Simulation summary

| compound | case | method | remark | result |
|---|---|---|---|---|
| Ge DB with Ge_2O backbonding near the GeO2/Ge(001) interface | 0.9 Å into the Ge from interface 1, total charge 0, reaction: among the atoms of Ge-Cl + H2O, a step that breaks Ge-Cl and O-H and forms Ge-O, Ge-Cl, Ge-O and O-H | HISS | one path at one site in one model; a more direct path may be much lower; may include a change elsewhere in the stack; not checked against measurements | transition state (TS) energy with the non-interacting neutral passivated defect and H2O gas molecule as the reference 0.70 eV |
| a Si dangling bond (backed by three O) near the interface of SiO2 on Si(110) | 4.3 Å into the amorphous SiO2 from interface 2, total charge 0, reaction: Si-H + H2O → Si-OH + H2 | HSE06 | one path at one site in one model; may include a change elsewhere in the stack; not checked against measurements | transition state (TS) energy with the non-interacting neutral passivated defect and H2O gas molecule as the reference 1.47 eV; FS energy vs. lone neutral passivated center and H2O(g) -0.64 eV |